Task: estimate the TM result for NbMo2Pt (P4/mmm).
Answer: volume 15.9 Å³/atom

Task: estimate the MACE-MPA-0 (machine-learned potential) result for D0a TaNi3.
Answer: lowest optical phonon at the zone centre (negative if imaginary) 92.03 cm⁻¹

Task: estimate the r²SCAN result for Ba2SrCa (P4mm) (remark: doubtful).
Answer: Drude plasma energy (along c) 1.529 eV

Q: What does r²SCAN give for Ag2TaNb5O16 (P1)?
A: The hole mass (harmonic mean over directions) is 2.168 m_e.